scalar-relativistic PBE0 predicts that a pair of neutral N and Cr atoms in vacuum (lowest-lying state found, central collision (b = 0), energy in the centre-of-mass frame) (remark: not checked against measurements) has a turning-point distance for a collision energy of 1 eV of 1.211 angstrom, a turning-point distance for a collision energy of 3 eV of 1.162 angstrom, a turning-point distance for a collision energy of 10 eV of 1.052 angstrom, a turning-point distance for a collision energy of 30 eV of 0.900 angstrom, a turning-point distance for a collision energy of 100 eV of 0.713 angstrom and a turning-point distance for a collision energy of 300 eV of 0.540 angstrom.
scalar-relativistic ωB97M-V gives a pair of neutral Rb and Bi atoms in vacuum (lowest-lying state found, central collision (b = 0), energy in the centre-of-mass frame) (remark: not checked against measurements; lacks spin-orbit coupling, which matters here) a turning-point distance for a collision energy of 1 eV of 2.496 angstrom, a turning-point distance for a collision energy of 3 eV of 2.246 angstrom, a turning-point distance for a collision energy of 10 eV of 1.915 angstrom, a turning-point distance for a collision energy of 30 eV of 1.606 angstrom and a turning-point distance for a collision energy of 100 eV of 1.271 angstrom.
scalar-relativistic PBE0 predicts that a pair of neutral Cl and Ag atoms in vacuum (lowest-lying state found, central collision (b = 0), energy in the centre-of-mass frame) (remark: not checked against measurements) has a turning-point distance for a collision energy of 1000 eV of 0.566 angstrom and a turning-point distance for a collision energy of 3000 eV of 0.386 angstrom.
scalar-relativistic Hartree-Fock predicts that a pair of neutral Mn and Co atoms in vacuum (lowest-lying state found, central collision (b = 0), energy in the centre-of-mass frame) (remark: not checked against measurements) has a turning-point distance for a collision energy of 10 eV of 1.581 angstrom, a turning-point distance for a collision energy of 30 eV of 1.226 angstrom, a turning-point distance for a collision energy of 100 eV of 0.922 angstrom, a turning-point distance for a collision energy of 300 eV of 0.706 angstrom, a turning-point distance for a collision energy of 1000 eV of 0.515 angstrom and a turning-point distance for a collision energy of 3000 eV of 0.3601 angstrom.